Simulation summary

COOH/Ru(0001) with 2.5 acac nm⁻² preadsorbed, 1.59 nm² cell, acac: acetylacetonate by rev-vdW-DF2 -> Bader charge on the adsorbate (net) -0.44 e, Δφ on adsorption -0.18 eV, highest-frequency harmonic mode of the adsorbate 3133 cm^-1
WOCl4 on clean Rh(111), coverage 1.01 per nm², intact by r2SCAN+rVV10 (remark: partly dissociated, with a bond stretched by over 18%; at best metastable, as a reacted form is lower in r2SCAN+rVV10) -> Bader charge on the adsorbate (net, positive for electron loss) -0.67 e, ΔΦ 0.28 eV